5-layer stack of MoS2 in AbA BcB CbC BcB CbC stacking, stacking sequence read from the bottom up, capital letters denote anions by r²SCAN+rVV10 => out-of-plane distance between the interfacial atomic planes of layers 1 and 2 from the bottom 3.095 Å, out-of-plane distance between the interfacial atomic planes of layers 2 and 3 from the bottom 3.107 Å, out-of-plane distance between the interfacial atomic planes of layers 3 and 4 from the bottom 3.108 Å, out-of-plane distance between the interfacial atomic planes of layers 4 and 5 from the bottom 3.116 Å